At the r2SCAN+rVV10 level, an F atom (bonded to C; one of 2 alike) of intact adsorbed CF2 on non-crystalline InGaZnO4 carrying 6.9 OH per nm² of surface (coverage 0.86 per nm²) (remark: one small patch, and a learned potential made the glass; the surface is metastable, as it has a lower form; a bond of the surface opens) shows a d_F-C of 1.38 Å and a vertical distance above the highest heavy atom of the adsorbate-free surface of 1.3 Å. According to r2SCAN, Te on O's site in monoclinic ZrO2 in P21/c (on the O site with 4 Zr neighbours at a mean 2.21 Å, net spin 0 μB at charge +4 and 1 μB at charge +3) (remark: it has rearranged away from the named sites; one charge is never the lowest (negative U); this method missed its lab check) has a (4+/3+) defect level above the top of the valence band of 2.23 eV and a (4+/3+) defect level below the bottom of the conduction band of 1.93 eV. According to r2SCAN ΔSCF on HSE06 geometries, an O atom (bonded to 2 Si at 1.67 to 1.81 Å and 1 Al at 1.89 Å; 4.6 Å from the defect's centre; 0.5 Å into the amorphous Al2O3 from the interface) at an O vacancy (charge +2; 1.7 Å into the amorphous SiO2 from the interface) in a stack of amorphous SiO2 with an amorphous Al2O3 overlayer (remark: atoms' shifts narrowly missed their lab check; one small model of the interface; atoms move off their sites; not converged with the cell's size) has an O 1s CLS vs. mean BE inside defect-free a-Al2O3 of 3.25 eV. At the HSE06 level, a Ga atom (bonded to 1 H at 1.74 Å and 4 N at 1.97 to 2.08 Å; bonded to the added H; 1.2 Å into the GaN from the interface at the N face (000-1) of GaN) at interstitial H (charge -1; 2.0 Å into the GaN from the interface at the N face (000-1) of GaN) in a stack of SiO2 on polar GaN surfaces (remark: one small model of the interface) shows an IAO partial charge on Ga in the ground state of 0.80 e. At the harmonic transition-state theory on rev-vdW-DF2 level, the reaction Ir(CH3NC(CH3)NCH2)(CO)2* → Ir(CO)2* + CH3NC(CH3)NCH2* on Ir(111) (remark: this method missed its lab check on barriers) shows a lg(k_fwd/s⁻¹) at 200 °C of 9.3, a lg(k_fwd/s⁻¹) at 300 °C of 9.9, a lg(k_fwd/s⁻¹) at 400 °C of 10.2 and a log10 of the reverse reaction rate per site in s⁻¹ at unit coverages and 300 °C of 7.4. According to PBEsol on HSE06 geometries, interstitial Fe in monoclinic HfO2 in P21/c (charge +2, spin 2, about Ci symmetry, nucleus: Fe with 4 O at 1.94 to 1.98 Å and 2 Hf at 2.54 Å, part of the defect and with the most spin) has a Voronoi spin population of the atom of 3.407 electrons. According to ωB97X-D3(BJ), gaseous SiF2(OSiH3) (name: difluoro(siloxo)silicon) has a vibrational zero-point energy of 0.988 eV, a harmonic wavenumber of the lowest-frequency vibration of 36 1/cm and a highest harmonic frequency of 2283 1/cm. According to PBEsol, BaZnSi in P6_3/mmc (r2SCAN structure) has a ρ₀λ product along a (constant mean free path approximation) of 34.0 ×10⁻¹⁶ Ω m², a product of bulk resistivity and electron mean free path for current along c, with constant mean free path of 89.1 ×10⁻¹⁶ Ω m² and a product of bulk resistivity and electron mean free path ρ0λ (constant λ, conductivity averaged over directions) of 42.9 ×10⁻¹⁶ Ω m². At the HSE06 level, the C-C pair (C_N–C_N) in Si2N2O in Cmc2_1 (charge +1, spin 1/2, about C1 symmetry, nucleus: N with 3 Si at 1.70 to 1.73 Å, 2.91 Å from the atom with the most spin) (remark: this charge is never the stable one) shows a smallest-magnitude principal value of the ¹⁴N hyperfine tensor of -0.44 MHz, a principal component of A(¹⁴N) with the second-largest magnitude of -0.65 MHz, a largest-magnitude principal component of the nitrogen-14 hyperfine interaction of 3.06 MHz and a part of the ¹⁴N hyperfine constant a_iso due to core-electron spin polarization of -1.11 MHz. At the ωB97X-D3(BJ) level, gaseous SnBrI3⁺ (doublet, cation of: bromotriiodotin) shows a widest I–Sn–I angle of 116 degrees. At the PBEsol level, the band of the C-H stretch of CH bonded to two C (the higher in wavenumber of 2 such; one mode per cell) at the reacting site after the step O-H* + Hf(MeCp)2Me(OMe) → O-Hf(MeCp)2(OMe)* + CH4 on surface-hydroxylated α-Al2O3(0001) with bridge-bonded OH at an areal density of 15.3 nm⁻² (1.4 nm² cell) (remark: such values missed their lab check in r2SCAN+rVV10; the product may have lower forms) shows a harm. freq. of 3125 1/cm. According to r2SCAN-D4//ωB97X-D3(BJ), an intermediate in the gas-phase ligand metathesis HfCl4 + Al(CH3)3 → Hf(CH3)Cl3 + Al(CH3)2Cl (singlet, with both the old and the new bonds) (remark: not checked against measurements) has a H(298 K) − ΣH(free reactants, 298 K) of -71.4 kJ mol⁻¹. At the transition-state theory on rev-vdW-DF2//r2SCAN+rVV10 level, the reaction HfCp(NMe2)3 → Hf(C5H5)(NMe2)2* + NMe2* (HfCp(NMe2)3 = (cyclopentadienyl)tris(dimethylamido)hafnium) at a full inhibitor layer of hexafluoroacetylacetone (enol) (bound by Hhfac → C5HO2F6* + ½ H2; 2.5 per nm²) on bare Ru(0001) (1.57 nm² cell, gas at 10 Pa) (remark: not checked against measurements; from a constrained structure, not a true saddle; the inhibitors move aside, over an unknown barrier; with estimated vibrations) shows a log10 k_fwd (k_fwd in s⁻¹, adsorbed reactant) at 250 °C of -18.5. According to r2SCAN-D4//ωB97X-D3(BJ), the gas-phase dissociation IrF(CO) → IrF + CO (remark: not checked against measurements; includes a large, rough spin-orbit shift) has a ΔE_diss(0 K) of 3.15 eV. At the transition-state theory on r2SCAN+rVV10 level, tetrakis(dimethylamido)hafnium adsorbed on a full inhibitor layer of acetic acid (bound by AcOH → C2H3O2* + ½ H2; 7.4 per nm²), less one molecule per cell, on bare W(110) (1.48 nm² cell, gas at 10 Pa) (remark: not checked against measurements; with estimated vibrations) shows a log10 of the equilibrium fractional coverage by the intact molecule at 250 °C, ignoring reactions of -10.9. At the ωB97M-V//ωB97X-D3(BJ) level, gaseous WMe6 (name: hexamethyltungsten) (remark: not checked against measurements) shows a VIE of 8.79 eV, a first adiabatic ionization energy (cation relaxes to a rearranged structure) of 5.87 eV, a vertical first electron affinity of 1.13 eV, an electron affinity (adiabatic) of 1.66 eV and a VDE (anion) of 1.76 eV. At the DD-r2SCAN level, an interstitial H atom in ZnSe (in its lowest form at each charge) (remark: not checked against measurements) shows a (+/−) defect level above the top of the valence band of 1.84 eV, a pressure derivative of the (+1/-1) level position above the valence-band maximum of -35 meV/GPa and a pressure coefficient of EC − ε(+1/-1) of 105 meV/GPa. According to r2SCAN+rVV10, SiH2I2 adsorbed on amorphous Si3N4 with 4.3 NH2 and 4.3 NH per nm² (coverage 0.86 per nm², intact) (remark: partly dissociated, with a bond stretched by over 18%; one small patch, and a learned potential made the glass; the surface is metastable, as it has a lower form) has a net QTAIM charge of the adsorbate of -0.01 e and a shift in the local vacuum level above the surface upon adsorption of 1.72 eV. At the PBE0-D3(BJ)/SMD//B3LYP-D4 level, the aqueous cleavage of the In-O bond of In(OH)2(H2O)-OGa(OH)2(H2O) (a cluster model of an oxide of In, Ga, Zn or Sn, such as IGZO or ITO) by H2O2 (keeping its O-O bond) (3 further explicit waters, etchant at 1 mol/L, a path on which the metal first binds the new group) (remark: this method missed its lab check; includes the metal's uptake of water; the metal may hold too few waters; forms with a further bridge, which can be much lower, were left out) shows a G_rel of the product complex (25 °C, reference: infinitely separated reactants) of -15.6 kJ mol⁻¹. At the HSE06 on r2SCAN geometries level, an In atom (bonded to 6 O; 3.76 Å from the defect) at interstitial H (charge -1; as H on metal; nearest metals In at 1.8 Å, In at 1.9 Å, Zn at 2.2 Å, Zn at 2.9 Å and Zn at 3.2 Å) in In-Ga-Zn oxide (amorphous, 1:1:2 metal atomic ratio) (remark: such values missed their lab check, which had only other elements; a learned potential made the glass; usually not the lowest form at this charge; includes a lasting rearrangement of the glass) shows a ¹¹⁵In nuclear quadrupole coupling constant (C_Q) of 168 MHz. According to ωB97M-V//ωB97X-D3(BJ), the gas-phase dissociative ionization e⁻ + Ru(EtCp)Me → Ru(EtCp) + CH3⁺ + 2 e⁻ (remark: not checked against measurements) has a minimum energy thermochemically required for the reaction at 0 K of 12.70 eV. According to PBEsol, a free-standing (110) slab, 1.2 nm thick, of CoAl in Pm-3m (6 atomic layers, with 8.9 N atoms/nm² adsorbed in an ordered layer on the top face, 300 K, current along [1-10]) (remark: not checked against measurements; the adsorbed layer is unstable against desorbing as molecules) has a ballistic conductance per unit width for a Fermi level shift of -0.2 eV of 6.28 G₀/nm, a ballistic conductance per unit width for a Fermi level shift of -0.1 eV of 5.56 G₀/nm, a ballistic conductance per unit width for a Fermi level shift of +0.1 eV of 5.73 G₀/nm and a ballistic conductance per unit width for a Fermi level shift of +0.2 eV of 7.56 G₀/nm. At the LAK on r2SCAN geometries level, an O atom (bonded to 2 In and 1 Ga; 2.63 Å from the defect) at interstitial H (charge -1; as H on metal; nearest metals Zn at 1.6 Å, In at 1.9 Å, Ga at 2.8 Å, In at 2.9 Å and In at 2.9 Å) in In-Ga-Zn oxide (amorphous, 1:2:1 metal atomic ratio) (remark: such values missed their lab check; a learned potential made the glass; usually not the lowest form at this charge) shows a ¹⁷O QCC (C_Q) of 3.44 MHz. According to harmonic transition-state theory on optB88-vdW//rev-vdW-DF2, the reaction C6H6* → cyclo[CCHCHCHCHCH]* + H* on Si-terminated Mo3Si(110) (remark: the same calculation in rev-vdW-DF2 missed its lab check on barriers) has a lg(k_fwd/s⁻¹) at 200 °C of 2.1, a lg(k_fwd/s⁻¹) at 300 °C of 3.8, a lg(k_fwd/s⁻¹) at 400 °C of 5.1, a log10 of the reverse reaction rate per site in s⁻¹ at unit coverages and 300 °C of 7.6 and a log10 of the reactive sticking coefficient at 300 °C of -6.3.